formula & symmetry & case & theory & remark & result \\
\hline
single Pb atom on freestanding 1T-HfS$_2$ monolayer with one S vacancy in the top S layer & - & - & RPBE on r²SCAN+rVV10 geometries & the same calculation in r2SCAN+rVV10 missed its lab check & E$_b$ at the lowest-energy site, relative to the free atom (positive = bound) 2.33 eV; energy of the transition state for crossing the sheet, with the free atom as zero 2.39 eV; energy change from an adatom on the pristine sheet to the most stable site -0.81 eV; energy at the through-sheet saddle point with respect to an adatom on the defect-free sheet 3.91 eV \\
O vacancy in the near-interface region of SiO$_2$ on polar-face 4H-SiC & - & 0.7 Å from interface 2 on the amorphous SiO$_2$ side, C-face (000-1) 4H-SiC/SiO$_2$ interface & hybrid DFT (HSE06) & one site in one model; one charge is only metastable; this method missed its lab check & ε(+1/0) − E$_{VBM}$, 4H-SiC -0.66 eV; ε(0/-1) − E$_{VBM}$, 4H-SiC 3.97 eV \\
N$_2$* on Al-terminated Ni$_2$Al$_3$(10-11) & - & - & RPBE//rev-vdW-DF2 & the same calculation in rev-vdW-DF2 missed its lab check on binding energies & adsorption free energy in the harmonic approximation at 200 °C and 10 Pa 0.81 eV; adsorption free energy in the harmonic approximation at 300 °C and 10 Pa 1.06 eV; adsorption free energy in the harmonic approximation at 400 °C and 10 Pa 1.31 eV \\
tetragonal ZnMgSe$_2$ & P-4m2, No. 115 & $\mathrm{Ge_{Se}}$ center, alloy with an ordered atomic arrangement & hybrid DFT (HSE06) & this charge state isn't settled & shortest Ge–Zn bond length, q = 0 2.42 Å; Ge displacement from the ideal lattice site, charge state 0 0.20 Å \\